First-principles data

[DFT-PBEsol] ordered AgAl0.5Ga0.5O2 (#166): mean electron effective mass = 0.40 m_e
[SCAN] ordered In0.5Al0.5P0.5As0.5 (#156): mean electron effective mass = 0.11 m_e
[revTPSS] AlKSe2 (#140), biaxial ε∥ = +2.4%, (001) plane (remark: doubtful): hole mass (harmonic mean over directions) = 1.282 m_e
[DFT-PBEsol] Ge2Nb3SiV3 (#189): density of states within about 0.2 eV of the Fermi level = 0.887 states/eV per atom, spin polarisation near the Fermi level = -27.49 %, largest spin moment on one atom = 0.769 μB
[DFT-PBEsol] As5Ga3Sb2 (#44): hole mass (harmonic mean over directions) = 0.262 m_e
[DFT-r2SCAN] Ca3Al3Sn2TaO14 (P321): mean electron effective mass = 0.51 m_e
[DFT (LDA)] Li5NaSe6 (#155): density of states within about 0.4 eV of the Fermi level = 0.326 states/eV per atom
[r2SCAN+D3(BJ)] C18H14N2O2Se2 (#14) (remark: doubtful: two programs disagree under rVV10): lattice constant a = 3.972 Å